## YScNb2O8 (space group P2), -0.75% biaxial strain in the (001) plane
GGA-PBEsol results
distance from Y to its farthest first-shell neighbor: 2.459 angstrom
lattice strain perpendicular to the (001) planes: 0.434 %

## Y2Fe5Ni5 (space group Amm2), +2% biaxial strain in the (001) plane
GGA-PBE results
distance from Y to its farthest first-shell neighbor: 3.241 angstrom
lattice strain perpendicular to the (001) planes: -1.810 %

## yttrium scandium indium nitride (YSc$_2$InN$_4$) (space group P2/m, No. 10), +2.4% biaxial strain in the (001) plane
r2SCAN meta-GGA results
distance from Y to its farthest first-shell neighbor: 2.411 angstrom
lattice strain perpendicular to the (001) planes: -1.120 %

## yttrium scandium indium nitride (YSc$_2$In$_3$N$_6$) (space group C2/m, No. 12), +1.5% biaxial strain in the (010) plane
GGA-PBEsol results
distance from Y to its farthest first-shell neighbor: 2.421 angstrom
lattice strain perpendicular to the (010) planes: -0.781 %

## yttrium scandium indium nitride (YSc$_4$InN$_6$) (space group C2/m, No. 12), +2.4% biaxial strain in the (001) plane
r2SCAN meta-GGA results
distance from Y to its farthest first-shell neighbor: 2.409 angstrom
lattice strain perpendicular to the (001) planes: -1.102 %

## yttrium scandium aluminum nitride (YScAlN$_3$) (space group Imm2, No. 44), +1.2% uniaxial strain along [001]
GGA-PBEsol results
distance from Y to its farthest first-shell neighbor: 2.378 angstrom
⟨ε$_⊥$⟩: -0.258 %

## YSc7N8 (space group P2/m), -1.5% biaxial strain in the (001) plane
GGA-PBEsol results
distance from Y to its farthest first-shell neighbor: 2.314 angstrom
lattice strain perpendicular to the (001) planes: 0.703 %

## La3YO6 (space group Cm), +1% biaxial strain in the (001) plane
GGA-PBEsol results
distance from Y to its farthest first-shell neighbor: 2.786 angstrom
lattice strain perpendicular to the (001) planes: -0.535 %

## yttrium scandium gallium nitride (YScGa$_4$N$_6$) (space group Cm, No. 8), -2.4% biaxial strain in the (001) plane
GGA-PBE results
distance from Y to its farthest first-shell neighbor: 2.330 angstrom
lattice strain perpendicular to the (001) planes: 2.270 %

## yttrium oxyorthogermanate (space group C2/c, No. 15), -2.4% biaxial strain in the (100) plane
GGA-PBEsol results
distance from Y to its farthest first-shell neighbor: 2.486 angstrom
lattice strain perpendicular to the (100) planes: 1.392 %

## fergusonite YNbO4 (space group C2/c), +2.25% uniaxial strain along [001]
GGA-PBEsol results
distance from Y to its farthest first-shell neighbor: 2.373 angstrom
⟨ε$_⊥$⟩: -0.637 %

## Y$_2$NBr$_3$ (space group Ibam, No. 72), at 3 GPa
r2SCAN meta-GGA results
distance from Y to its farthest first-shell neighbor: 2.237 angstrom
volume strain ε$_V$: -4.834 %

## YSc2AlN4 (space group C2/m), +2% biaxial strain in the (100) plane
GGA-PBE results
distance from Y to its farthest first-shell neighbor: 2.376 angstrom
lattice strain perpendicular to the (100) planes: -0.934 %

## Y2Re4SiGeC2 (space group Amm2), +0.8% biaxial strain in the (001) plane
GGA-PBE results
distance from Y to its farthest first-shell neighbor: 3.404 angstrom
lattice strain perpendicular to the (001) planes: -0.664 %